Computed values

1. BN [F-43m], F on N's site: r2SCAN with HSE06 band edges (remark: the host's gap may be too narrow) ε(2+/+) − Ev 3.97 eV, Ec − ε(2+/+) 1.82 eV, ε(+/0) − Ev 4.89 eV, Ec − ε(+/0) 0.90 eV
2. Sc_Al–V_N complex at the 180° (21-30) domain wall in wurtzite AlN, IDB* structure, kink-kink separation 2.5 cells, kink-mediated wall motion using the existing kinks, charge q = +1, defect at (0.333, 0.667, 0) + (0.333, 0.667, -0.5) in nonpolar-parent fractional coordinates, areal density 1/(82 Å²) on the wall: HSE06 on r2SCAN+rVV10 geometries (remark: not checked against measurements) pristine-wall migration barrier for the same area of wall 1.011 eV
3. CHCNC* on Al/Ir-terminated IrAl(110): r2SCAN+rVV10//rev-vdW-DF2 (remark: the same calculation in rev-vdW-DF2 missed its lab check) formation energy referenced to gas-phase CH4, NH3 and H2 5.85 eV
4. ZnInGaO4 (zinc indium gallium oxide) [R3m], Cr_Zn, ordered cell, q = +2, 2 unpaired spins, no phonon-electron scattering, n_def = 1e20 cm⁻³, isotropic average: HSE06 (partly with r2SCAN force constants) + T-matrix and Boltzmann transport (remark: the same calculation in r2SCAN missed its lab check on dopants that give free carriers; the defect's scattering is probably a little low; leaves out scattering by the defect's spin or reorientation; the real, disordered material conducts heat much less well) lattice thermal conductivity κL at 300 K including only the force-constant perturbation of the defect 21.3 W m⁻¹ K⁻¹
5. wurtzite-structure Zn0.67Mg0.33O with 4.17% of its cation sites occupied by Sr, no applied stress, one SQS realization with cell contents Zn30Mg16Sr2O48: HSE06 (remark: not checked against measurements) piezoelectrically stiffened longitudinal sound velocity along the c axis 6.65 km/s
6. attack of OH⁻, accompanied by N(CH3)4⁺, that cleaves the Si–O bond of Si(OH)F2-OSiH3 (a molecular model of SiO2) in water, 3 extra explicit H2O, [preassociated etchant] = 1 M, associative mechanism: r2SCAN-D4/SMD//B3LYP-D4 (remark: this method missed its lab check) Gibbs free energy of activation ΔG‡ at 25 °C for the greatest climb from the reactants or any previously reached minimum 49.5 kJ mol⁻¹, log10 of the pseudo-first-order Eyring rate constant per bond in s⁻¹ at 25 °C and 1 mol/L preassociated etchant 4.1
7. interstitial N2 molecule in a-InGaO with In:Ga = 3:1, next to a void, where at charge 0 it settles as molecular N2, both N atoms lacking metal bonds, Fermi level at the bottom of the conduction band, N2 gas as the reference state: r2SCAN (remark: a learned potential made the glass; not checked against measurements; without dispersion; one site in one model) defect formation energy E^f[X^q] for q = 0 1.19 eV
8. the transition state in the aqueous cleavage of the Ga-Sb bond of GaCl2(H2O)-SbH2 (a cluster model of GaSb) by OH⁻, 3 further explicit waters, etchant at 1 mol/L, hydrolysis; at this point: Ga-O forms, Ga-Sb breaks and 2 H transfers: ωB97M-V/SMD//B3LYP-D4 Ga(central)–Sb(leaving) Wiberg index 0.79, IAO charge on the central Ga atom 0.77 e, IAO charge q(Sb) of the leaving atom 0.35 e, Ga-O Wiberg bond order (forming bond) 0.42
9. 4H-SiC, nearest-neighbor V_C–V_Si pair, 4H polytype, charge 0, spin 1, on the hexagonal site of Si and the quasi-cubic site of C, about Cs symmetry, nucleus: Si with 4 C at 1.83 to 1.90 Å, 1.83 Å from the atom with the most spin, mean of 2 alike: r2SCAN on HSE06 geometries (remark: the ground state is unsure; the isotropic part lacks core polarization) ²⁹Si isotropic hyperfine coupling constant 9.10 MHz, anisotropic part b of the silicon-29 hyperfine interaction (where A∥ = a + 2b) -0.37 MHz
10. Nd-doped zinc-blende GaN (16.7% of cations replaced), no applied stress, one SQS realization with cell contents Ga40Nd8N48: HSE06 on r2SCAN+rVV10 geometries (remark: this method missed its lab check; 4f levels left out) calculated Eg (counting any defect levels) 2.80 eV
11. amorphous SiO2 with 4.1 OH per nm², band of the C-C stretch of CH bonded to two C (mixed with the skeletal bend at CH bonded to two C; bend of CH bonded to two C; the 4th highest in wavenumber of 4 such; one mode per cell) at the reacting site after the step O-H* + SiPh(OMe)3 → O-SiPh(OMe)2* + MeOH, 1.5 nm² cell: PBEsol (remark: not checked against measurements; one small patch, and a learned potential made the glass; the product may have lower forms; rough, from few k-points) IR intensity per cell summed over both in-plane directions 2.5 km/mol
12. reaction NO* → N* + O* on N-terminated ε-TaN(10-11): harmonic transition-state theory on optB88-vdW//rev-vdW-DF2 (remark: the same calculation in rev-vdW-DF2 missed its lab check on barriers) 200 °C forward rate constant, log10(k/s⁻¹) 10.7, 300 °C forward rate constant, log10(k/s⁻¹) 11.2, 400 °C forward rate constant, log10(k/s⁻¹) 11.5, log10 of the site-normalized backward rate constant in s⁻¹ at unit coverages, 300 °C -14.6
13. hydroxylated ZrO2(-111) in the monoclinic phase, with 4.5 bridging OH/nm², trimethoxy(propyl)silane adsorbed, cell footprint 1.33 nm²: transition-state theory on ωB97M-V//r2SCAN+rVV10 (remark: not checked against measurements; includes a rearrangement of the surface) Arrhenius activation energy of molecular desorption at 250 °C 2.25 eV, log10 of the rate constant for non-dissociative desorption in s⁻¹ at 150 °C -3.2, log10 of the rate constant for non-dissociative desorption in s⁻¹ at 250 °C 1.9, log10 of the rate constant for non-dissociative desorption in s⁻¹ at 350 °C 5.4, log10 of the rate constant for non-dissociative desorption in s⁻¹ at 450 °C 7.9
14. Cu2O(100) with 5.6 bridging OH/nm² (model of native copper oxide), reaction O-H* + RuO4 → O-RuO3(OH)*, cell footprint 1.43 nm²: r2SCAN+rVV10 (remark: not checked against measurements) reaction energy before product desorption, relative to the separated reactants -2.07 eV
15. the gas-phase dissociative electron attachment e⁻ + SiF3(SH) → SiF3 + SH⁻: B2GP-PLYP-D3(BJ)//ωB97X-D3(BJ) (remark: not checked against measurements) thermochemical threshold at 0 K 1.87 eV
16. BSG (Si30B8O72, B:Si = 4:15), reaction B-O + H2O → B-OH + H-O of one molecule with one B-O bond, for one 1.36 Å B–O bond chosen for a low-energy transition state, attacked B bonded to 3 O, leaving O bonded to 1 B and 1 Si with a bond angle of 141°: r2SCAN on r2SCAN+rVV10 geometries (remark: barely checked against measurements; the glass is a bond-switching model; probably about 0.2 eV too low, to judge by coupled cluster on molecules) TS energy (relative to the isolated molecule and bare glass) 0.48 eV, barrier to reaction from the molecule's energetically most favourable state beside the bond 0.87 eV
17. interstitial F at the Σ11 (113)[1-10] symmetric tilt grain boundary in L12 Al3Sc, 1.81 solute atoms/nm²: PBEsol + Landauer transport (remark: the same calculation in r2SCAN missed its lab check on pure metals' clean boundaries; may not be converged) ΔγGB (specific resistance change from the clean GB) -0.24 fΩ m², resistance-area product 1.47 fΩ m², average probability of electron reflection 45.9 %, area-normalised Landauer conductance, G/A 0.3116 ×10¹⁵ S/m²
18. 5-layer stack of WSe2 in AbA BcB CaC AbA CaC stacking, stacking sequence read from the bottom up, capital letters denote anions: r2SCAN+rVV10 (remark: not checked against measurements) zone-center VBM energy with the top-side vacuum level set to zero -5.059 eV, layer 1 contribution to the VBM (layers counted from the bottom) 1 %, layer 2 contribution to the VBM (layers counted from the bottom) 12 %, layer 3 contribution to the VBM (layers counted from the bottom) 35 %, layer 4 contribution to the VBM (layers counted from the bottom) 42 %, layer 5 contribution to the VBM (layers counted from the bottom) 10 %
19. WO3 (amorphous, OH: 4.1 nm⁻², W native oxide model) vs SiO2 (amorphous, OH: 4.1 nm⁻²), initial uptake of (cyclopentadienyl)trimethoxohafnium with no inhibitor, precursor supplied at 10 Pa: transition-state theory on optB88-vdW//r2SCAN+rVV10 (no better than guessing on published processes) (remark: r2SCAN+rVV10 missed its lab check on sticking probabilities; first steps on ideal surfaces, not a film's selectivity; one patch of a glass that a learned potential made; the slab has a lower form; this approach missed its lab check on selectivity; uptake on oxidised W may be too high) log₁₀ of the uptake-rate ratio of oxidized W to SiO2 at 150 °C 0.0, log₁₀ of the uptake-rate ratio of oxidized W to SiO2 at 250 °C 0.0, log₁₀ of the uptake-rate ratio of oxidized W to SiO2 at 350 °C 0.1
20. gaseous FSO3H, name: fluorosulfonic acid: r2SCAN-D4//ωB97X-D3(BJ) IP_ad 11.72 eV
21. solid Ta(NMe2)4Cl, molecular crystal, space group P21/c, 4 formula units per primitive cell: PBE0-D4//rev-vdW-DF2 (remark: the same calculation in rev-vdW-DF2 missed its lab check on differences between like compounds) sublimation energy at 0 K without ZPE 86.3 kJ mol⁻¹, enthalpy of sublimation at 298 K, estimated as the static sublimation energy minus 2RT 81.3 kJ mol⁻¹, D4 dispersion correction to the static sublimation energy 88.9 kJ mol⁻¹
22. the reaction HCl* + O* → OH* + Cl* on Si-terminated C49-TiSi2(021) (axes a < c < b): harmonic transition-state theory on RPBE//rev-vdW-DF2 log10 of the forward rate constant in s⁻¹ at 200 °C, per site at unit coverages 11.1, log10 of the forward rate constant in s⁻¹ at 300 °C, per site at unit coverages 11.2, log10 of the forward rate constant in s⁻¹ at 400 °C, per site at unit coverages 11.2, log10 of the site-normalized backward rate constant in s⁻¹ at unit coverages, 300 °C 4.3
23. non-crystalline In–Ga–Zn oxide with [In]:[Ga]:[Zn] = 5:1:3, In atom (bonded to 5 O; to 6 O without the defect; 2.33 Å from the defect) at an O vacancy (charge 0; the missing O was bonded to 3 In and 1 Ga; nearest metals In at 2.0 Å, In at 2.1 Å, In at 2.3 Å, Ga at 2.6 Å and In at 3.5 Å): r2SCAN (remark: such values missed their lab check, which had only other elements; a learned potential made the glass; it may ionize in a larger cell) quadrupole coupling constant C_Q of ¹¹⁵In -169 MHz, asymmetry parameter of the nuclear quadrupole interaction 0.58
24. the gas-phase dissociative ionization e⁻ + Mo(C6H6)(CO)3 → Mo(CO)3⁺ + C6H6 + 2 e⁻: r2SCAN-D4//ωB97X-D3(BJ) (remark: not checked against measurements) thermochemical threshold at 0 K 10.70 eV
25. perovskite SrHfO3 with 1 Ta for Hf and 1 N for O in 8 formula units, lowest arrangement found, stress-free, space group P1, pseudocubic axes a ≤ b ≤ c: PBEsol on r2SCAN+rVV10 geometries (remark: not checked against measurements) a-axis Born effective charge averaged over the Sr atoms 2.48 e, bb component of the Born effective charge tensor averaged over Sr sites 2.54 e, avg. Sr Born effective charge (BEC, cc component) 2.52 e, a-axis Born effective charge averaged over the Hf atoms 5.81 e, bb component of the Born effective charge tensor averaged over Hf sites 5.78 e, avg. Hf Born effective charge (BEC, cc component) 5.89 e
26. Br occupying a single Ru vacancy in CsCl-type RuSi, 4.2 Å below the mixed Ru–Si termination of the (110) surface: r2SCAN+rVV10 on rescaled rev-vdW-DF2 geometries (remark: the same calculation in rev-vdW-DF2 missed its lab check on pure metals) substitutional formation energy E_f (μ_Br from gaseous HBr minus 1/2 H2, μ_Ru from bulk solid Ru) 7.73 eV
27. breaking of the Si-O bond in a cluster model of SiO2, Si(OSiH3)2(OH)-OH, by HF with H3O⁺ participation in the aqueous phase, 3 extra explicit H2O, [preassociated etchant] = 1 M, associative mechanism: ωB97M-V/SMD//B3LYP-D4 (remark: this method missed its lab check; in ωB97M-V/SMD it lies below a neighboring minimum, so is no barrier from that side) Gibbs free energy of the second transition state (H transfer) relative to the separated reactants at 25 °C 42.4 kJ mol⁻¹, ΔG(TS3, H transfer) vs. separated reactants at 25 °C 36.5 kJ mol⁻¹, free energy of the H-transfer transition state TS4 relative to the isolated reactants at 25 °C 35.2 kJ mol⁻¹
28. single Ag atom on S-deficient freestanding monolayer 1T-TiS2, one S atom removed from the top surface: RPBE on r2SCAN+rVV10 geometries (remark: not checked against measurements; assumes that the spin changes freely) Eb(top→bottom) through the sheet, referenced to the landing site 2.41 eV, Eb(bottom→top) through the sheet, referenced to the landing site 2.20 eV
29. gas-phase abstraction pathway from RuF5 + H to RuF4 + HF: ωB97M-V//ωB97X-D3(BJ) (remark: this method missed its lab check on transition metals' reaction enthalpies) reaction enthalpy ΔHr (298 K) -326.4 kJ mol⁻¹, Gibbs free energy of reaction at 100 °C and 1 bar -341.7 kJ mol⁻¹, Gibbs free energy of reaction at 200 °C and 1 bar -345.3 kJ mol⁻¹, Gibbs free energy of reaction at 300 °C and 1 bar -348.7 kJ mol⁻¹, Gibbs free energy of reaction at 400 °C and 1 bar -351.8 kJ mol⁻¹
30. an O vacancy in amorphous Ga-Zn oxide (Ga:Zn = 1:1), mean over sites: r2SCAN (remark: a learned potential made the glass; not checked against measurements; the RPA puts such levels lower in energy) Ec − ε(2+/0) 0.16 eV, EC − ε(+2/0) after any downhill hop in each charge state -0.05 eV, +2/0 transition level below the conduction band, with both charges kept at one site 0.39 eV
31. pristine Co(0001), ordered monolayer of the thiol C11H24OS (R-SH → RS* + ½ H2, R = 11-hydroxyundecyl), molecules packed at 4.76 per nm², 1 to a cell: r2SCAN+rVV10 on rev-vdW-DF2 geometries (remark: this kind of calculation missed its lab check; such changes were mostly too negative) ΔΦ -2.66 eV
32. Ba-Rh-Pb compound BaRh3Pb6 [Cmcm], r2SCAN-relaxed structure, c < a < b: r2SCAN specific Sharvin conductance, (111) plane 0.391 ×10¹⁵ S/m²